Computed values

KLaPo2 in R-3m by r2SCAN+rVV10 shifted to the HSE06 gap => theoretical absorption edge offset above Eg 0.68 eV, photon energy at which the direct absorption coefficient reaches 10 μm⁻¹ 2.69 eV, α_dir(589 nm) 0.00 per μm, ideal solar conversion efficiency of a 0.5 micron thick PV cell without phonon-assisted absorption 7.6 %
InPt4Dy in F-43m, cubic by DFT-r2SCAN => Fermi-level density of states g(EF) in the presence of SOC 0.54 per eV per atom
SrGeF6 in R-3 by DFT-r2SCAN => VB1–VB2 splitting 0.00 eV
Zn2SrAs2 in I4/mmm, tetragonal by DFT-r2SCAN => shear modulus μ 18.3 GPa, Young's modulus 49.6 GPa, Poisson's ratio (μ) 0.35, theoretical density 5.62 g/cc, B 56.5 GPa, elastic anisotropy (universal index) 8.2
MoHoB4 in Pbam, orthorhombic by DFT-r2SCAN => hole effective mass along [001] 0.22 m_e, hole effective mass along the a axis 0.68 m_e, hole effective mass along b 2.3 m_e
ZnMn3 in P4/mmm, tetragonal by DFT-r2SCAN => average interband ε₂ between 800 and 2500 nm 28
IrCeSr2O6 in P21/c, monoclinic by DFT-r2SCAN => ⟨q_Bader⟩(Sr) 1.62 e, ⟨q_Bader⟩(Ce) 2.25 e, ⟨q_Bader⟩(Ir) 1.82 e, ⟨q_Bader⟩(O) -1.22 e
Ga3Nb12Si in Pmmm, orthorhombic by DFT-r2SCAN => imaginary part of the interband dielectric function at 0.5 eV 117, imaginary part of the interband dielectric function at 0.75 eV 56, imaginary part of the interband dielectric function at 1 eV 32, imaginary part of the interband dielectric function at 1.25 eV 33, imaginary part of the interband dielectric function at 1.5 eV 31, imaginary part of the interband dielectric function at 2 eV 27
Rh5Nb in Cmmm, orthorhombic by DFT-r2SCAN => imaginary part of the interband dielectric function at 0.5 eV 150, imaginary part of the interband dielectric function at 0.75 eV 110, imaginary part of the interband dielectric function at 1 eV 72, imaginary part of the interband dielectric function at 1.25 eV 58, imaginary part of the interband dielectric function at 1.5 eV 51, imaginary part of the interband dielectric function at 2 eV 38
Zn2PtTi in P21/m, monoclinic by DFT-r2SCAN => minimum Zn–Zn interatomic distance 2.54 Å, Ti–Pt nearest-neighbor distance 2.58 Å
Zn3Ni2Sc2 in C2/m, monoclinic by DFT-r2SCAN => CIELAB lightness L* 80, CIELAB a* 2, yellowness (b*) 5, C*ab 5
OsRaF6 in R-3m, rhombohedral by DFT-r2SCAN => average electron effective mass 22.00 m_e
SnFr2Cl4 in I4/mmm, tetragonal by r2SCAN+rVV10 => enthalpy of formation -1.84 eV per atom
Co2MoNb2Ta in Fmm2, orthorhombic by DFT-r2SCAN => elastic stiffness C11 385 GPa, elastic stiffness C12 153 GPa, elastic stiffness C13 159 GPa, elastic stiffness C22 324 GPa, elastic stiffness C23 217 GPa, elastic stiffness C33 336 GPa
PtSr2Ba6 in Fm-3m, cubic by DFT-r2SCAN => magnetic moment per atom 0.09 Bohr magnetons per atom
Ga2IrRhFe2Ti2 in P-4m2, tetragonal by DFT-r2SCAN => theoretical density 10.1 g/cc
Mg2SrO3 in Immm, orthorhombic by DFT-r2SCAN => electric field gradient Vzz at Sr 4.12 ×10²¹ V/m², quadrupole asymmetry parameter for strontium 0.12, magnitude of e²qQ/h at the Sr site 30.4 MHz, highest ν_NQR(Sr) 5.06 MHz, electric field gradient Vzz at Mg 0.96 ×10²¹ V/m², quadrupole asymmetry parameter for magnesium 0.12
Mn(SeO4)2 in C2/m by r2SCAN+rVV10 => elastic stiffness C44 5.9 GPa, elastic stiffness C55 18.5 GPa, elastic stiffness C66 9.4 GPa, elastic stiffness C15 0.3 GPa, elastic stiffness C25 -1.4 GPa, elastic stiffness C35 -10.2 GPa
Al2La3Ge4 in C2/m, monoclinic by DFT-r2SCAN => imaginary part of the interband dielectric function at 0.5 eV 75, imaginary part of the interband dielectric function at 0.75 eV 54, imaginary part of the interband dielectric function at 1 eV 41, imaginary part of the interband dielectric function at 1.25 eV 31, imaginary part of the interband dielectric function at 1.5 eV 27, imaginary part of the interband dielectric function at 2 eV 13
Al16Co3La4 in P4/mmm, tetragonal by DFT-r2SCAN => CIELAB lightness L* 80, CIELAB a* -1, yellowness (b*) 0.00, C*ab 1
Sn4PtPd3Ca2 in P-4m2, tetragonal by DFT-r2SCAN => volume 22.3 Å3/atom
SnTiZrC in P63mc, hexagonal by DFT-r2SCAN => theoretical band-gap energy (incl. SOC) 0.00 eV
lanthanum monophosphide in P63/mmc, hexagonal by r2SCAN+rVV10 => ⟨q_Bader⟩(La) 1.67 e, ⟨q_Bader⟩(P) -1.67 e
GaLiK2As2 in Cmce, orthorhombic by DFT-r2SCAN => ⟨V_Bader⟩(K) 22.8 Å3, ⟨V_Bader⟩(Li) 3.8 Å3, ⟨V_Bader⟩(Ga) 17.1 Å3, ⟨V_Bader⟩(As) 40.9 Å3
VMnRuGe in F-43m by DFT-r2SCAN => CIELAB lightness L* 85, CIELAB a* -6, yellowness (b*) 6, C*ab 9
Au4Ag5Sb in P-1, triclinic by DFT-r2SCAN => shear modulus μ 21.9 GPa, Young's modulus 61.7 GPa, Poisson's ratio (μ) 0.41, theoretical density 13.3 g/cc, B 112 GPa, elastic anisotropy (universal index) 1.3
BeNb2B in Amm2, orthorhombic by DFT-r2SCAN => real part of the dielectric function at 633 nm 5.4, imaginary part of the dielectric function at 633 nm 21
Sn2Hf3ScC2 in P3m1, trigonal by DFT-r2SCAN => reflectance at 450 nm 50 %, reflectance at 550 nm 49 %, reflectance at 633 nm 48 %, reflectance at 650 nm 48 %
GaAu2Sr in Pnma, orthorhombic by DFT-r2SCAN => magnitude of e²qQ/h at the Ga site 24.2 MHz, highest ν_NQR(Ga) 12.1 MHz
MgMn3TiO8 in P1 by r2SCAN+U shifted to the HSE06 gap => static index of refraction (electronic only) 2.16, high-frequency relative permittivity 4.66, real part of the complex refractive index at 589 nm 2.26, static electronic birefringence 0.191, optical birefringence at 589 nm 0.217, photon energy at which the direct absorption coefficient reaches 1 μm⁻¹ 2.67 eV
In2(N2H6)F8·2H2O in P-1, triclinic by r2SCAN+rVV10 => VB1–VB2 splitting 0.02 eV
SnTiScN in P63mc, hexagonal by DFT-r2SCAN => number of electrons in occupied 5p states per Sn atom 2.9, band center ε_5p − EF of occupied Sn states -3.52 eV, number of electrons in occupied 2p states per N atom 4.2, band center ε_2p − EF of occupied N states -5.09 eV